V_O in a-In-Ga-Zn-O (In:Ga:Zn = 1:1:4), 24 potential electron traps sampled, Fermi level at the conduction band bottom by DFT-HSE06 (remark: a learned potential made the glass; not checked against measurements) -> fraction of sites with stable charge state 0 54 %, fraction of sites with stable charge state +2 46 %